Simulation summary

## 4H-SiC (P63mc), Cl on C's site next to Ti on Si's site, 4H polytype, charge 0, spin 1/2, on the quasi-cubic site of C and the quasi-cubic site of Si, about Cs symmetry, nucleus: Si with 3 C at 1.82 to 1.84 Å and 1 Cl at 2.24 Å, 3.84 Å from the atom with the most spin, mean of 2 alike
r2SCAN on HSE06 geometries results
remark: the ground state is unsure; the isotropic part lacks core polarization
isotropic hyperfine constant a(²⁹Si): -18.9 MHz
b(²⁹Si) (A∥ = a + 2b): -1.67 MHz